Simulation summary

formula, symmetry, lab value, theory, "calculated direct gap E_g,dir [eV]"
hafnium oxide, P4₂/nmc, HfO2 (phase not stated): smallest direct gap 5.9 eV, SCAN, 5.258